Crystal, Symmetry, Method, Result
Ta₄Nb₂Sn₃C₃, C2/c, r2SCAN meta-GGA, first-neighbor distance r(Ta–C) 2.18 Å; first-neighbor distance r(Nb–C) 2.22 Å; first-neighbor distance r(Nb–Sn) 2.95 Å
Cu₈Ge₃, C2/m, r2SCAN meta-GGA, first-neighbor distance r(Cu–Ge) 2.53 Å; distance between nearest copper atoms 2.56 Å
La₅Y₃, Cmmm, r2SCAN meta-GGA, first-neighbor distance r(La–Y) 3.64 Å; distance between nearest lanthanum atoms 3.68 Å
strontium pyrotantalate (Sr₂Ta₂O₇), Fd3̄m, r2SCAN meta-GGA, first-neighbor distance r(Ta–O) 1.99 Å; first-neighbor distance r(Sr–O) 2.30 Å
C₁₄H₁₈Cl₄, P2₁/c, r2SCAN+rVV10, first-neighbor distance r(C–H) 1.08 Å; distance between nearest carbon atoms 1.39 Å; first-neighbor distance r(C–Cl) 1.81 Å
C₆H₈AgN₃O₂, P2₁, r2SCAN+rVV10, first-neighbor distance r(N–H) 1.02 Å; first-neighbor distance r(C–H) 1.08 Å; first-neighbor distance r(C–O) 1.25 Å; first-neighbor distance r(C–N) 1.33 Å; distance between nearest carbon atoms 1.37 Å; first-neighbor distance r(Ag–N) 2.09 Å
TlCu₄F₇, Immm, r2SCAN+U, first-neighbor distance r(Cu–F) 1.91 Å; first-neighbor distance r(Tl–F) 2.91 Å
La6CoBi2, Amm2, r2SCAN+rVV10, first-neighbor distance r(La–Co) 2.89 Å; first-neighbor distance r(La–Bi) 3.39 Å
C₁₈H₁₅Cl₃O₂, P1̄, r2SCAN+rVV10, first-neighbor distance r(H–O) 1.03 Å; first-neighbor distance r(C–H) 1.08 Å; first-neighbor distance r(C–O) 1.30 Å; distance between nearest carbon atoms 1.37 Å; first-neighbor distance r(C–Cl) 1.77 Å; first-neighbor distance r(H–Cl) 1.84 Å
CaMnCoSi2, I-4m2, r2SCAN meta-GGA, first-neighbor distance r(Co–Si) 2.35 Å; first-neighbor distance r(Mn–Si) 2.35 Å; first-neighbor distance r(Ca–Si) 3.06 Å
MgCrF₄, C2/c, r2SCAN+U, first-neighbor distance r(Mg–F) 1.93 Å; first-neighbor distance r(Cr–F) 1.98 Å
Y₄InGe₃, Pmm2, r2SCAN meta-GGA, distance between nearest germanium atoms 2.72 Å; first-neighbor distance r(In–Ge) 2.75 Å; first-neighbor distance r(Y–Ge) 2.96 Å